Computed values

With DFT-r2SCAN, we obtain for a neutral O vacancy in Ag2Zn(CO3)2 [R-3] a vacancy-induced change in total magnetic moment of 0.00 Bohr magnetons.

With r2SCAN+rVV10, we obtain for a neutral Ag monovacancy in thallium silver telluride TlAgTe [Pnma, no. 62] a vacancy-induced change in total magnetic moment of 0.00 Bohr magnetons.

Calculations on a neutral O monovacancy in CrO$_6$ScTe [P321, no. 150] with DFT-r2SCAN yield a vacancy-induced change in total magnetic moment of 0.00 Bohr magnetons.

Calculations on a neutral Sr vacancy in Sr3Au2 [R-3] with DFT-r2SCAN yield a vacancy-induced change in total magnetic moment of 0.00 Bohr magnetons.

With r2SCAN+rVV10, we obtain for a neutral S monovacancy in ordered Cd$_{0.75}$Zn$_{0.25}$S [P-43m, no. 215] a vacancy-induced change in total magnetic moment of 0.00 Bohr magnetons.

Calculations on a neutral N monovacancy in lithium barium tantalum nitride Li$_3$Ba$_2$TaN$_4$ [C2/c, no. 15] with DFT-r2SCAN yield a vacancy-induced change in total magnetic moment of 1 Bohr magnetons.

With r2SCAN+rVV10, we obtain for a neutral vanadium monovacancy in cesium vanadium selenide Cs$_2$VSe$_3$ [Cmcm, no. 63] a vacancy-induced change in total magnetic moment of -1 Bohr magnetons.

With DFT-r2SCAN, we obtain for a neutral O monovacancy in O$_7$Si$_2$SrTi [Cmcm, no. 63] a vacancy-induced change in total magnetic moment of 0.00 Bohr magnetons.

Calculations on a neutral S monovacancy in barium copper cadmium sulfide Ba$_2$Cu$_2$Cd$_2$S$_5$ [C2/m, no. 12] with DFT-r2SCAN yield a vacancy-induced change in total magnetic moment of 0.00 Bohr magnetons.

Calculations on a neutral Ag vacancy in Ag2CdGeTe2Se2 [C2] with r2SCAN+rVV10 yield a vacancy-induced change in total magnetic moment of 0.00 Bohr magnetons.

Calculations on a neutral Zn monovacancy in ordered Cd$_{0.5}$Zn$_{0.5}$S [P-4m2, no. 115] with DFT-r2SCAN yield a vacancy-induced change in total magnetic moment of 0.00 Bohr magnetons.

With DFT-r2SCAN, we obtain for a neutral Ti monovacancy in titanium tantalum germanide Ti$_2$TaGe$_2$ [P4/mbm, no. 127] a vacancy-induced change in total magnetic moment of 0.00 Bohr magnetons.

Calculations on a neutral N monovacancy in zirconium bismuth nitride Zr$_3$BiN [Cmcm, no. 63] with DFT-r2SCAN yield a vacancy-induced change in total magnetic moment of 0.00 Bohr magnetons.

With r2SCAN+rVV10, we obtain for a neutral Te monovacancy in sodium tin telluride NaSn$_2$Te$_3$ [C2/m, no. 12] a vacancy-induced change in total magnetic moment of 0.00 Bohr magnetons.

Calculations on a neutral Sr vacancy in Sr4As2O [I4/mmm] with DFT-r2SCAN yield a vacancy-induced change in total magnetic moment of 0.00 Bohr magnetons.

With r2SCANh, we obtain for a neutral N monovacancy in niobium gallium nitride Nb$_3$GaN [Cmcm, no. 63] a vacancy-induced change in total magnetic moment of 0.00 Bohr magnetons.